At the DFT-r2SCAN level, U3Bi2N2 [I4/mmm] shows a site magnetic moment (max.) of 2.73 μ_B, a volume magnetization μ<sub>0M</sub> of 0.46 T, a modulus of the electron spin polarization P(E<sub>F</sub>) of 80 % and an energy of the lowest non-ferromagnetic order relative to the ferromagnetic state of 11 meV per magnetic atom.